| Crystal | System | Theory | Remark | Change in zero-point energy from the separated reactants to the product [eV] |
|---|---|---|---|---|
| pristine Co(0001) surface | reaction SiH3(NiPr2) → SiH3* + NiPr2* (dissociative adsorption), 0.84 nm² supercell | r²SCAN+rVV10 | crowded by its periodic images | -0.15 |